First-principles data

According to DFT-LDA, Hf-doped SrTiO$_{3}$ perovskite (1 Hf replacing Ti per 4 f.u.) ((001) film clamped to the lattice of SrMoO3, space group P1, pseudocubic axes a ≤ b, single domain at 0 K and fixed strain) (remark: the same calculation in r2SCAN+rVV10 missed its lab check; for one orientation of the dopants; seems to include a switch that may be irreversible; the cell is polar, so this may be a frozen ferroelectric's response; r2SCAN+rVV10 missed a lab check of how strain shifts anatase's soft mode; omits the quantum motion that keeps real SrTiO3 non-polar) has a polarisation response to a 1 MV/cm field normal to the film, in the more polarisable sense of 28.53 μC/cm² and a capacitive energy density at 1 MV/cm (E ⊥ film plane, softer bias direction) of 4.72 J/cm³.
At the PBEsol ΔSCF on r2SCAN+rVV10 geometries level, an N atom (bonded to 2 H and C, and to Mo of the surface) of intact adsorbed BuNH2 on O-covered Mo(110) (0.50 ML, threefold sites, 2×1) (coverage 0.89 per nm²) (remark: not checked against measurements) shows a core-level N 1s binding-energy shift (relative to N bonded to 2 H and C in gaseous BuNH2, after adding the adsorbate-free surface's work function) of 0.23 eV.
At the r2SCAN+rVV10//rev-vdW-DF2 level, the elementary step CH$_{3}$N* → CH$_{3}$* + N* over the nitrogen-terminated (10-11) facet of ε-phase TaN (remark: the same calculation in rev-vdW-DF2 missed its lab check) shows an E$_{TS}$ − E$_{IS}$, with the adsorbed reactant as initial state of 1.61 eV.
At the optB88-vdW//r2SCAN+rVV10 level, the reaction RuO4 → RuO3* + O* at a full inhibitor layer of trichloro(propyl)silane (bound by Si(nPr)Cl3 → SiC3H7Cl* + 2 Cl*; 1.3 per nm²), less one molecule per cell, on bare Ru(0001) (1.57 nm² cell) (remark: not checked against measurements; from a constrained structure, not a true saddle; its electronic state is in doubt) shows a transition-state level, with the zero of energy at the separated reactants of -4.71 eV and a change in transition-state energy on inhibition, inhibited minus uninhibited, most favourable site on each surface of -0.15 eV.
At the PBEsol (partly with r2SCAN force constants) + T-matrix and Boltzmann transport level, phosphorus on the aluminum site (P$_{Al}$) in AlN (aluminium nitride) (neutral, 1e20 defects/cm³) (remark: the same calculation in r2SCAN missed its lab check) shows an average phonon-defect scattering rate at 2 THz due to force-constant changes only of 4.2 ns⁻¹, an average phonon-defect scattering rate at 3 THz due to force-constant changes only of 49 ns⁻¹, an average phonon-defect scattering rate at 4 THz due to force-constant changes only of 300 ns⁻¹, an average phonon-defect scattering rate at 6 THz due to force-constant changes only of 92 ns⁻¹, an average phonon-defect scattering rate at 8 THz due to force-constant changes only of 120 ns⁻¹ and an average phonon-defect scattering rate at 12 THz due to force-constant changes only of 120 ns⁻¹.
At the r2SCAN+rVV10//rev-vdW-DF2 level, adsorbed Ti(NH$_{2}$)I$_{4}$ on N/Ti-terminated TiN(100) (remark: the same calculation in rev-vdW-DF2 missed its lab check) shows an E$_{form}$ using solid Ti and HI, NH$_{3}$ and H$_{2}$ gases as references of -9.52 eV.
According to transition-state theory on optB88-vdW//r2SCAN+rVV10, the reaction N-H* + RuO4 → N-RuO3(OH)* on (0001) surface of β-Si$_{3}$N$_{4}$ bearing 6.0 Si-H bonds and 6.0 NH groups per square nanometer (1.50 nm² cell, gas at 10 Pa) (remark: r2SCAN+rVV10 missed its lab check on sticking probabilities; an electron probably moves on adsorption; with estimated vibrations) has a decadic logarithm of the rate coefficient in s⁻¹ for reaction out of the adsorbed state at 250 °C of -3.5.
At the harmonic transition-state theory on rev-vdW-DF2 level, the reaction CH2CHCC* → CHCHCC* + H* on Al-terminated Al3Ta(110) (remark: this method missed its lab check on barriers) shows a log10(k$_{1}$/s⁻¹), forward step, T = 200 °C of 2.6, a log10(k$_{1}$/s⁻¹), forward step, T = 300 °C of 4.5, a log10(k$_{1}$/s⁻¹), forward step, T = 400 °C of 5.9 and a log10 of the reverse rate constant in s⁻¹ at 300 °C, per site at unit coverages of 7.3.
According to transition-state theory on ωB97M-V//PBE0-D3(BJ), the gas-phase reaction Ge(NEt2)4 + H2O → Ge(NEt2)3(OH) + HNEt2 (remark: not checked against measurements; the barrier from the reactants' complex may be much higher) has a log10 of the effective first-order rate constant in s⁻¹ for 100 Pa of coreactant at 200 °C of -7.6, a log10 of the effective first-order rate constant in s⁻¹ for 100 Pa of coreactant at 300 °C of -6.0 and a log10 of the effective first-order rate constant in s⁻¹ for 100 Pa of coreactant at 400 °C of -4.8.
According to HSE06 on r2SCAN geometries, an In atom (bonded to 6 O; 3.96 Å from the defect) at interstitial H (charge -1; as a hydroxyl; nearest metals In at 2.5 Å, Zn at 2.6 Å, In at 2.7 Å, In at 2.7 Å and In at 3.0 Å) in amorphous In-Ga-Zn oxide (In:Ga:Zn = 4:1:1) (remark: such values missed their lab check, which had only other elements; a learned potential made the glass; it may ionize in a larger cell; metals trap two of the electrons, and in HSE06 such forms are almost never as stable as charge +1; the sign means little, as η is near 1) has a ¹¹⁵In NMR quadrupolar coupling parameter C_Q of 145 MHz.
At the r2SCAN+rVV10 level, monoclinic P21/c HfO$_{2}$ with 6.25% cation-site Er doping and 1.56% of O sites vacant for charge compensation (clamped to the polar phase's (001) plane at +2% biaxial strain, in its own lowest orientation, one quasi-random Hf30Er2O63 cell) shows an average Born effective charge of Er of 3.85 e, an average Born effective charge of Hf of 5.10 e and an average Born effective charge of O of -2.55 e.
According to r2SCAN ΔSCF on r2SCAN+rVV10 geometries, a surface Zn atom (bonded to 3 O, and to Cl of the adsorbate; 1.6 Å below the adsorbate-free surface's top heavy atom) beside intact adsorbed ZnCl2 on bare a-InGaZnO$_{4}$ (coverage 0.86 per nm²) (remark: its lab check passed, but had no case like this; one small patch, and a learned potential made the glass) has a binding energy offset of the zinc 2p3/2 photoemission peak from the substrate's own peak of 0.65 eV, a Zn 2p3/2 BE shift from the substrate line (initial-state part only) of 0.57 eV and a final-state relaxation term in BE(Zn 2p3/2) − BE(substrate Zn 2p3/2) of 0.08 eV.
According to r²SCAN, the Lomer dislocation in AlAs (aluminium arsenide) (space group F-43m) (Burgers vector 1/2⟨110⟩, line along ⟨110⟩, glide plane (001), core structure: 5/7 ring, dipole array with cores 20 Å apart) (remark: not checked against measurements; the crystal between the cell's cores is strongly sheared) has a minimum bond angle at the Al core of 98 °, an upper limit of the bond-angle range at the Al core of 132 °, a minimum Voronoi atomic volume deviation from the bulk value in the Al dislocation core of -10.2 % and a most positive relative deviation of an atom's Voronoi cell volume from its bulk value at the Al core of 23.6 %.
According to transition-state theory with Eckart tunneling on PW6B95-D3(BJ)//ωB97X-D3(BJ), the gas-phase protolysis SiH(CH3)3 + HCl → SiCl(CH3)3 + H2 (remark: the same calculation in ωB97M-V missed its lab check on rates) has a log₁₀ of the second-order rate constant (cm³ molecule⁻¹ s⁻¹) in the infinite-pressure limit at 100 °C of -30.1, a log₁₀ of the second-order rate constant (cm³ molecule⁻¹ s⁻¹) in the infinite-pressure limit at 200 °C of -26.5, a log₁₀ of the second-order rate constant (cm³ molecule⁻¹ s⁻¹) in the infinite-pressure limit at 300 °C of -24.0 and a log₁₀ of the second-order rate constant (cm³ molecule⁻¹ s⁻¹) in the infinite-pressure limit at 400 °C of -22.3.
At the r2SCAN+rVV10//rev-vdW-DF2 level, the reaction cyclo[CH(SiCl)CHCHCHCH]* → (Cp)* + SiCl* on Si-terminated PtSi(011) (axes b < a < c) (remark: the same calculation in rev-vdW-DF2 missed its lab check) shows an E$_{TS}$ − E$_{IS}$, with the adsorbed reactant as initial state of 0.87 eV.
At the PBE0-D3(BJ) level, the gas-phase reaction HfCp(NMe2)3 + NH3 → HfCp(NH2)(NMe2)2 + HNMe2 (remark: not checked against measurements; the barrier from the reactants' complex may be much higher) shows a H$_{TS}$ − ΣH(separated reactants) at 298 K, one step of 24.8 kJ/mol and an activation entropy at 298 K and 1 bar for a single step, relative to separated reactants of -175 J/(mol K).